Computed values

Formula & Case & Theory & Remark & Lower bound of log10 of the TiN(100)-to-Si$_{3}$N$_{4}$ uptake-rate ratio at 150 °C & Lower bound of log10 of the TiN(100)-to-Si$_{3}$N$_{4}$ uptake-rate ratio at 250 °C & Lower bound of log10 of the TiN(100)-to-Si$_{3}$N$_{4}$ uptake-rate ratio at 350 °C & Upper bound on log10(r_TiN(100)/r_Si$_{3}$N$_{4}$) at 150 °C & Upper bound on log10(r_TiN(100)/r_Si$_{3}$N$_{4}$) at 250 °C & Upper bound on log10(r_TiN(100)/r_Si$_{3}$N$_{4}$) at 350 °C \\
\hline
clean (100) face of TiN versus amorphous Si$_{3}$N$_{4}$ carrying 4.3 NH$_{2}$ and 4.3 NH groups per square nanometer & initial uptake of tricarbonyl(trimethylenemethane)ruthenium after the inhibitor acetic acid (100 Pa; a layer with a one-molecule gap in each cell wherever it stays), P$_{prec}$ = 10 Pa & transition-state theory on optB88-vdW//r²SCAN+rVV10 (no better than guessing on published processes) & r2SCAN+rVV10 missed its lab check on sticking probabilities; first steps on ideal surfaces, not a film's selectivity; one patch of a glass that a learned potential made; the limits are for a further step that takes 1 s or no time; the slab has a lower form; this approach missed its lab check on selectivity; uptake on Si3N4 may be too low; uptake on TiN(100) is rough & -2.8 & -3.0 & -2.5 & 14.3 & 10.0 & 8.4 \\